First-principles data

Compound	Space group	System	Theory	Result
LiBaInBi2	I-4m2, tetragonal	-	r²SCAN	volumetric mass density 7.007 g/cm^3; avg. NN distance r_NN 3.144 angstrom; length of lattice vector a 4.651 angstrom; c lattice constant 14.84 angstrom; average of the 8 shortest interatomic distances from the In site 3.139 angstrom
NaLi2Ag3C6	R32, rhombohedral	-	r²SCAN	formation energy 0.31 eV atom⁻¹
MgPdTe	F-43m, cubic	-	LAK	volume per atom 22.4 Å3/atom
ZrV2S4Se2	P-3m1, trigonal	-2.25% (0001) biaxial strain	rVV10+SOC	density of states N(E) averaged over approximately E_F ± 0.2 eV 0.375 states/eV per atom; maximum spin magnetic moment on a single atom 1.063 μ_B; largest single-atom μ_orb (magnitude) 0.010 μ_B